Computed values

HSE06@PBE run on HfSnO4 [Cmmm], (100) surface, 13.4 Å film finished: valence band maximum below the vacuum level = 8.70 eV
DFT-PBEsol run on BaSnS2, (010) film, about 12 Å thick, with Pb for the outermost Ba finished: valence band maximum below the vacuum level = 4.96 eV
DFT-PBEsol run on SnZrHfS6, ultrathin sheet finished: valence band maximum below the vacuum level = 6.55 eV
HSE06@PBE run on ordered In0.5Ga0.5Se [P-3m1], ultrathin sheet, 1-layer (remark: doubtful) finished: valence band maximum below the vacuum level = 6.49 eV
DFT-PBE run on alpha′-digallium trisulfide(010) surface [Cc], t_film = 9.8 Å finished: valence band maximum below the vacuum level = 6.24 eV
AM05 run on GaInAsP(010) surface [Pmc2_1], t_film = 14.3 Å finished: valence band maximum below the vacuum level = 4.74 eV
revTPSS run on Ga2AlAs3 [Imm2], (010) surface, 18.3 Å film finished: valence band maximum below the vacuum level = 5.13 eV
HSE06@PBE run on SiGeO4 [Cmmm], (010) surface, 15.5 Å film finished: valence band maximum below the vacuum level = 9.06 eV
HSE06@PBE run on scheelite-type silver(I) perrhenate(001) surface, t_film = 8.5 Å finished: valence band maximum below the vacuum level = 8.47 eV
DFT-r2SCAN run on W2Te3S, sheet (remark: doubtful) finished: valence band maximum below the vacuum level = 4.68 eV
HSE06@PBE run on rutile MgF2 [P42/mnm], (110) surface, 6.5 Å film finished: valence band maximum below the vacuum level = 10.97 eV
DFT-PBE run on Ti2CaSrO6(100) surface [I-42m], t_film = 8.1 Å finished: valence band maximum below the vacuum level = 6.25 eV